Calculated properties

crystal & case & method & E$_{B}$ measured from E$_{VBM}$ [eV] & ΔBE [eV] & core-level shift excluding final-state screening [eV] & BE shift due to core-hole screening [eV] \\
\hline
chalcopyrite AgGaSe$_{2}$ & Ag 3d core level, reference: silver, in space group 225 & r2SCAN & 367.46 & -0.84 & -1.74 & 0.90 \\